DFT results

Q: What does HSE06 hybrid DFT give for Zr-site Tc (Tc_Zr) in monoclinic zirconium(IV) oxide (charge -1, spin 1, about C1 symmetry, nucleus: Tc with 6 O at 2.00 to 2.22 Å, part of the defect and with the most spin) (remark: transition-metal guests' couplings missed their lab check; the orbital term is left out, and may be large)?
A: The ⁹⁹Tc Fermi-contact hyperfine constant is -350 MHz and the ⁹⁹Tc dipolar hyperfine constant b (A∥ = a + 2b) is 76.5 MHz.

Q: What does PBEsol on HSE06 geometries give for Tc incorporated on the Zn sublattice in wurtzite ZnO in #186 (charge +1, spin 2, about Cs symmetry, nucleus: Tc with 5 O at 2.05 to 2.19 Å, part of the defect and with the most spin) (remark: transition-metal guests' couplings missed their lab check; the orbital term is left out, and may be large)?
A: The ⁹⁹Tc Fermi-contact hyperfine constant is -141 MHz and the ⁹⁹Tc dipolar hyperfine constant b (A∥ = a + 2b) is -24.8 MHz.